DFT results

[r2SCAN on r2SCAN+rVV10 geometries] Ru(0001) with a quarter monolayer of atomic oxygen adsorbed at hcp hollows in a (2×2) arrangement, surface Ru atom (bonded to H and 9 Ru, and to C of the adsorbate; 1.0 Å below the adsorbate-free surface's top heavy atom) beside the adsorbed product of the step Ru(dmbd)(CO)3 → C9H9O3Ru* + H* (Ru(dmbd)(CO)3 dissociates at a C-H bond of one of the diene's methyls; dmbd = 2,3-dimethylbutadiene), coverage 0.99 per nm² (remark: the product may have lower forms): Bader charge of Ru (ground state) = 0.15 e, Bader charge of Ru (with the core hole, counting its charge) = -0.17 e
[transition-state theory on optB88-vdW//r2SCAN+rVV10] amorphous HfO₂ with 6.7 OH/nm², tetrakis(dimethylamido)hafnium adsorbed on a full inhibitor layer of acetylacetone (enol) (bound by Hacac + OH* → C5H7O2* + H2O; 3.3 per nm²), 1.19 nm² cell, gas at 10 Pa (remark: not checked against measurements; one patch of a glass that a learned potential made; with estimated vibrations): log10 of the equilibrium fractional coverage by the intact molecule, ignoring reactions (250 °C) = -6.4
[ωB97M-V//r2SCAN+rVV10] Sn(NMe2)4 adsorbed on amorphous SiO2 with 4.1 Si-CH3 per nm², coverage 0.69 per nm², intact (remark: not checked against measurements; one small patch, and a learned potential made the glass): adsorption energy (negative if bound) = -0.88 eV
[PBE0-D3(BJ)//ωB97X-D3(BJ)] gas-phase ion-pair formation e⁻ + MoCl5(OMe2) → MoCl5⁻ + Me2O⁺ + e⁻ (remark: not checked against measurements): thermochemical threshold energy at 0 K = 6.09 eV
[transition-state theory on HSE06-D3(BJ)//r2SCAN+rVV10] amorphous Si3N4 with 4.3 NH2 and 4.3 NH per nm², reaction Ru(chd)(CO)3 → Ru(chd)(CO)2* + CO (Ru(chd)(CO)3 = tricarbonyl(1,3-cyclohexadiene)ruthenium) at a full inhibitor layer of butanal (bound by butanal → C4H8O*; 0.9 per nm²), 1.16 nm² cell, gas at 10 Pa (remark: not checked against measurements; its edge-sharing tetrahedra may be unusually reactive; one patch of a glass that a learned potential made; the slab has a lower form; with estimated vibrations): Arrhenius activation energy of desorption of the gaseous product (250 °C) = 0.16 eV, log10 of the rate constant of desorption of the gaseous product in s⁻¹ (250 °C) = 12.5
[HSE06 on r2SCAN geometries] gallium(III) arsenide (GaAs) in F-43m, twin lamella with a thickness of 3d (d = interplanar spacing) on (111), both faces together, repeated every 59 Å (remark: not checked against measurements; a shift away from the gap comes only from the repetition): calculated band gap narrowing = 0.006 eV, valence band edge relative to the perfect crystal's = 0.015 eV, conduction band edge relative to the perfect crystal's = 0.010 eV
[HSE06 ΔSCF on r2SCAN+rVV10 geometries] bare amorphous InGaZnO4, surface Zn atom (bonded to 3 O, and to Cl of the adsorbate; 1.7 Å below the adsorbate-free surface's top heavy atom) beside intact adsorbed HfCl4, coverage 0.86 per nm² (remark: its lab check passed, but had no case like this; one small patch, and a learned potential made the glass): core-level Zn 2p3/2 binding-energy shift (relative to the substrate's own line) = 0.60 eV
[r2SCAN+rVV10//rev-vdW-DF2] dissociation of adsorbed CH₃CH₂I into adsorbed C₂H₅ and I on Mo(110) (remark: the same calculation in rev-vdW-DF2 missed its lab check): activation barrier from the adsorbed reactant = 0.24 eV, energy of the transition state relative to the gas-phase reactant = -1.31 eV
[B2GP-PLYP-D3(BJ)//ωB97X-D3(BJ)] the gas-phase dissociative ionization e⁻ + CHI2 → CI2⁺ + H + 2 e⁻ (remark: not checked against measurements): thermochemical threshold energy at 0 K = 11.86 eV
[B3LYP-D4/C-PCM] aqueous cleavage of the Si-N bond of Si(OH)3-NHSiH3 (a cluster model of silicon nitride) by water (helped by acetic acid), 3 further explicit waters, etchant at 1 mol/L, associative path (remark: this method missed its lab check; ωB97M-V's Si-N barriers are far below those from measured etch rates): Gibbs energy rise at 25 °C (between the two points that set ωB97M-V's barrier) = 46.3 kJ/mol
[transition-state theory on RPBE with r2SCAN+rVV10's prefactor] Cu adatom on Cu(110), 3% biaxial tension (remark: not checked against measurements): rate per path of hopping in the easiest direction (25 °C) = 2.6e+08 s⁻¹, rate per path of hopping in the easiest direction (100 °C) = 1.6e+09 s⁻¹, rate per path of hopping in the easiest direction (250 °C) = 1.3e+10 s⁻¹, rate per path of hopping in the easiest direction (400 °C) = 4.1e+10 s⁻¹
[ωB97M-V with measured sublimation enthalpies] formation of Pt(s) and 4 PF₃(g) from Pt(PF₃)₄(g) (remark: this method missed its lab check): reaction enthalpy at 298 K = 1.40 eV